First-principles data

scalar-relativistic Hartree-Fock gives an isolated Tc⁰–Bi⁰ atom pair (lowest electronic state found, relative to the separated-atom limit) (remark: not checked against measurements; lacks spin-orbit coupling, which matters here) an interaction energy (2 Å apart) of 6.545 eV, an interaction energy (2.2 Å apart) of 2.743 eV and an interaction energy (2.4 Å apart) of 1.036 eV.

scalar-relativistic MP2 gives an isolated pair of neutral Na and Rb atoms (lowest electronic state found, relative to the separate atoms) (remark: not checked against measurements) an interaction energy (1.1 Å apart) of 56.72 eV, an interaction energy (1.2 Å apart) of 40.41 eV, an interaction energy (1.3 Å apart) of 28.71 eV, an interaction energy (1.4 Å apart) of 20.28 eV, an interaction energy (1.5 Å apart) of 14.28 eV and an interaction energy (1.6 Å apart) of 10.06 eV.

scalar-relativistic Hartree-Fock gives an isolated Co⁰–Lu⁰ atom pair (lowest electronic state found, relative to the separated-atom limit) (remark: not checked against measurements) an interaction energy (0.7 Å apart) of 672.4 eV, an interaction energy (0.8 Å apart) of 371.9 eV, an interaction energy (0.9 Å apart) of 213.3 eV, an interaction energy (1 Å apart) of 127.1 eV, an interaction energy (1.1 Å apart) of 77.87 eV and an interaction energy (1.2 Å apart) of 48.69 eV.

scalar-relativistic ωB97M-V gives an isolated pair of neutral B and Cr atoms (lowest electronic state found, relative to the separate atoms) (remark: not checked against measurements) an interaction energy (0.35 Å apart) of 743.2 eV, an interaction energy (0.4 Å apart) of 532.3 eV, an interaction energy (0.45 Å apart) of 393.6 eV, an interaction energy (0.5 Å apart) of 296.1 eV, an interaction energy (0.6 Å apart) of 167.7 eV and an interaction energy (0.7 Å apart) of 93.44 eV.